Calculated properties

With r2SCAN+rVV10 with HSE06 band edges, we obtain for the tetragonal WSi₂(001)/M-LiTa₃O₈(010) interface (remark: this method failed a lab check: a barrier's change between two metals on one substrate) an electron barrier of 0.41 eV and a hole barrier of 4.49 eV. Calculations on the full-Heusler Co₂FeSi(110)/tetragonal InGaP₂(100) [zincblende (110)] interface with r2SCAN+rVV10 with HSE06 band edges (remark: this method failed a lab check: a barrier's change between two metals on one substrate) yield an electron barrier of 0.28 eV and a hole barrier of 1.50 eV. Calculations on the Sn(100)–Hf-terminated SrHfO₃(101) interface with r2SCAN+rVV10 with HSE06 band edges yield an electron barrier of 2.28 eV. With r2SCAN+rVV10 with HSE06 band edges, we obtain for the cubic PtSn₂(110)/orthorhombic perovskite GdGaO₃(001) interface (remark: this method failed a lab check: a barrier's change between two metals on one substrate; 4f levels left out) an electron barrier of 2.06 eV and a hole barrier of 3.77 eV. Calculations on Ni2Ga3 on GaN(000-1) with r2SCAN with HSE06 band edges (remark: this method failed its lab check) yield an electron barrier of 1.18 eV and a hole barrier of 1.98 eV. Calculations on a TiSi/Si(001) Schottky contact, with interfacial In with r2SCAN with HSE06 band edges (remark: this method failed its lab check) yield an electron barrier of 0.54 eV and a hole barrier of 0.58 eV. Calculations on monolayer MoS2 on Pt(111) with r2SCAN+rVV10 with HSE06 band edges (remark: this method failed a lab check: a barrier's change between two contacts, against spectra) yield an electron barrier of 0.896 eV and a hole barrier of 1.181 eV. Calculations on a Mo₃Si/InAs(001) Schottky contact with r2SCAN with HSE06 band edges (remark: this method failed a lab check: a barrier's change between two contacts on one III–V crystal; this method failed a lab check: a barrier's change between two nitrides or other such compounds on Si or Ge) yield an electron barrier of -0.36 eV and a hole barrier of 0.61 eV.